First-principles data

MS0 gives the W$_{V}$ defect in VIr$_{6}$Rh (No. 123) (substitution level 1/4) a density of states within about 0.4 eV of the Fermi level of 0.876 states/eV per atom.

r2SCAN+rVV10 gives the (110) face of Ir$_{8}$Co (No. 139) (d$_{slab}$ = 11.4 Å) a work function of 5.7 eV.

vdW-DF gives the neutral V$_{In}$ defect (site 1 of 3) in In$_{5}$GaSb$_{6}$ (No. 3) (24-atom supercell, elemental reference states) a formation energy of 2.2 eV.

DFT (PBEsol) predicts that the neutral Ca$_{Pd}$ defect (site 2 of 4) in CaMg$_{2}$Pd$_{9}$ (No. 123) (periodic cell with 24 atoms) has a density of states within about 0.4 eV of the Fermi level of 0.676 states/eV per atom.

r2SCAN meta-GGA gives the Nb$_{Ti}$ defect (8-fold site) in Ti$_{5}$CuSb$_{3}$ (No. 193) (substitution level 1/20) a lattice constant a of 8.149 Å, a lattice constant c of 5.484 Å, a mean distance from the doped site to its 8 nearest neighbours of 2.869 Å and a change in volume per atom of 0.231 %.

r2SCAN meta-GGA predicts that a two-dimensional crystal of CoSeS (No. 156) (3L) has a density of states within about 0.2 eV of the Fermi level of 0.591 states/eV per atom.

r2SCAN meta-GGA predicts that WCoPt2 (I4/mmm) has a density of states within about 0.4 eV of the Fermi level of 0.928 states/eV per atom, a spin polarisation near the Fermi level of -39.81 % and a largest spin moment on one atom of 1.674 μB.

HSE06 hybrid DFT predicts that CoPdSi (No. 129) has a calculated band gap of 0.0 eV.

r2SCAN meta-GGA gives the Ag$_{Ru}$ defect in MgRu$_{2}$Ge$_{2}$ (No. 139) (substitution level 1/10) a substitution energy of 1.1 eV.

r2SCAN+D3(BJ) gives the P$_{Se}$ defect (next to 3 Pd) in a sheet of PdSnSe$_{3}$ (substitution level 1/12) a substitution energy of 0.4 eV.

DFT (PBEsol) predicts that Mg3RhGa2 (Immm) has a formation energy of -0.3 eV/atom.

optB88-vdW predicts that the (001) face of LaSbO$_{4}$ (No. 88) (d$_{slab}$ = 11.6 Å) has an electron affinity of 4.1 eV.

HSE06 hybrid DFT predicts that the neutral As$_{Ga}$ defect (site 1 of 3) in InGa$_{3}$Al$_{4}$As$_{8}$ (No. 6) (periodic cell with 32 atoms) has a calculated gap between filled and empty levels of 0.158 eV.

r2SCAN+rVV10 predicts that the neutral V$_{Al}$ defect (site 5 of 5) in Mo$_{2}$NiAl$_{9}$ (No. 1) (36-atom supercell, elemental reference states) has a formation energy of 2.3 eV.

HSE06 hybrid DFT gives NiSiGe (P4/mmm) a density of states within about 0.4 eV of the Fermi level of 0.245 states/eV per atom.

r2SCAN meta-GGA gives Ca$_{2}$GeO$_{4}$ (No. 70) a bulk modulus of 101 GPa.

r2SCAN+rVV10 predicts that the Sn$_{Ge}$ defect (site 1 of 2) in Ge$_{3}$Te$_{4}$ (No. 166) (substitution level 1/12) (remark: doubtful: the k-mesh, or the interpolation on it, may be too coarse) has a lattice constant a of 4.059 Å, a lattice constant c of 40.77 Å and a change in volume per atom of 2.612 %.

DFT (PBEsol) predicts that the (001) face of In$_{2}$O$_{3}$ (No. 12) (d$_{slab}$ = 13.2 Å) has a surface energy of 0.9 J/m2.

SevenNet-0 (machine-learned potential) gives CuSnSbSe3 (P21/m) (remark: doubtful: it relaxed to a cell whose proportions differ from the given one's by over 8%) a formation energy of -0.3 eV/atom.

DFT (PBEsol) gives V$_{4}$PdAu$_{3}$Ni$_{16}$ (No. 215) (remark: doubtful: the average over energy may be far from the value at the Fermi level itself, and can even change the other way) a density of states within about 0.4 eV of the Fermi level of 1.089 states/eV per atom.

DFT (PBEsol) predicts that the Zr$_{Hf}$ defect in HfTaV$_{2}$Ge$_{2}$ (No. 99) (substitution level 1/4) has a density of states within about 0.4 eV of the Fermi level of 0.488 states/eV per atom.

HSE06 hybrid DFT predicts that the (100) surface of LaPdNiSb2 (P4/nmm) (6.8 Å film) has a work function of 4.1 eV.

r2SCAN meta-GGA predicts that Sc$_{5}$N$_{4}$ (No. 166) has a density of states within about 0.4 eV of the Fermi level of 0.335 states/eV per atom.

DFT (PBEsol) predicts that the Hf$_{Nb}$ defect in tetragonal LaNbO$_{4}$ (dopant: Hf, 12.5%) has a net spin moment of the cell of 0.990 μB and a largest spin moment on one atom of 0.096 μB.